Simulation summary

RPBE//rev-vdW-DF2 predicts that the reaction Ru(C6H6)(chd)* → Ru(chd)* + C6H6* on Ru(0001) precovered with 5.0 O per nm² (1.59 nm² cell, chd: 1,3-cyclohexadiene) (remark: DFT didn't follow the whole path; the saddle is mainly another motion than the bond's breaking; the reactant is unbound in this method, so this means little) has a reaction barrier measured from the adsorbed reactant of 1.69 eV.
r2SCAN+rVV10//rev-vdW-DF2 predicts that CH₂CH(O)CHCH* → CH₂CHO* + C₂H₂* on Mo(110) (remark: the same calculation in rev-vdW-DF2 missed its lab check; the barrier may be too low, as DFT didn't follow the whole path) has a reaction barrier measured from the adsorbed reactant of 0.34 eV.
rev-vdW-DF2 predicts that the reaction HCl* → Cl* + H* on Rh(111) precovered with 6.0 I per nm² (1.01 nm² cell) (remark: this method missed its lab check on clean surfaces' barriers) has a reaction barrier measured from the adsorbed reactant of 0.14 eV and an E_TS − E(separately adsorbed products) of 0.79 eV.
RPBE//rev-vdW-DF2 predicts that the reaction Ir(EtCp)(cod)* → Ir(cyclo[C(CHCH3)CHCHCHCH])(cod)* + H* on Ir(111) precovered with 5.0 O per nm² (1.61 nm² cell, cod: 1,5-cyclooctadiene) has a reaction barrier measured from the adsorbed reactant of 1.44 eV and a ΔΔE_TS (covered − clean, each vs. gas phase) of 0.16 eV.